an optimally tuned hybrid (PBE-based, with a spin-orbit correction) predicts that beta-SnB4O7 has a calculated excess of the least direct gap over the band gap, by the optimally tuned hybrid of 0.66 eV. r2SCAN0 predicts that ordered Hf0.875Ti0.125O2 in #1 (spin-paired calculation) has a calculated band gap of 5.8 eV. HSE06+D3 gives ordered Bi2Te2.5S0.5 in #8 a formation energy of -0.3 eV per atom. HSE06 gives BiTeSe in #14 a calculated band gap of 0.3 eV. r2SCAN+rVV10 predicts that the (11-22) surface of Na2CdS2 in P3m1 has a surface energy of 0.5 J/m². Boltzmann equation in r2SCAN+rVV10 predicts that barium lanthanum telluride (BaLa5Te8) in #82 (temperature: 300) (remark: without scattering by electrons; metallic, and in good metals electrons carry most of the heat; the lattice part leaves out scattering by electrons, so may be too high) has a mean lattice thermal conductivity at 300 K by the Boltzmann equation in r2SCAN of 1.00 W/(m K), a lattice thermal conductivity in its worst direction at 300 K by the Boltzmann equation in r2SCAN of 0.98 W/(m K) and a ratio of the best direction's lattice thermal conductivity to the worst's at 300 K by the Boltzmann equation in r2SCAN of 1.04. r2SCAN predicts that gadolinium copper silicide (GdCuSi) in #194 has a density of 7.23 g/cm³, an energy above competing phases of -56 meV/atom, a cohesive energy of 4.88 eV/atom and a states at Fermi level of 0.41 per eV per atom. r2SCAN predicts that a (112) slab of tantalum iron boride (TaFe2B2) in #139 has a work function of 4.8 eV.